Compound, Case, Functional, Remark, Mean bond length of surface oxygen with 5 cation neighbours [angstrom], Mean Bader charge qB of μ_5-O at the surface [e], Mean cation–OH bond distance for 1-fold coordinated OH at the surface [angstrom], Mean QTAIM charge of surface OH with 1 nearest-neighbour cation [e]
freestanding AlN thin film with (100) surfaces and 8 cation layers derived from the Fm-3m rocksalt structure, "2×2 surface unit cell, area 32 Å², H2O adsorbed on both sides, 3 on each", r2SCAN+rVV10, not checked against measurements; it may have no barrier to the lower form; only metastable, 2.06, -1.73, 1.76, -0.84